[GGA-PBE] monoclinic MoO₂ (space group P2₁/c): spin moment of Mo = 0.00 μB
[AM05] Ir3Ge7-type Mo₃Sb₇: spin moment of Mo = 0.00 μB
[OFR2] Ga1 Mo4 S8 (space group F4̄3m): spin moment of Mo = 0.16 μB
[optB86b-vdW] Ge3 Mo5 (space group P6₃/mcm): spin moment of Mo = 0.00 μB
[revPBE] δ-MoN (space group P6₃mc): spin moment of Mo = 0.00 μB
[OFR2] F5 Mo1 (space group C2/m): spin moment of Mo = 0.44 μB
[HSEsol] MoBr3 (space group Pmmn): spin moment of Mo = 1.95 μB
[revPBE+D3] Mo2 S3 (space group P2₁/m): spin moment of Mo = 0.00 μB
[PBE+D3] red bronze KMo3O9 (space group C2/m): spin moment of Mo = 0.00 μB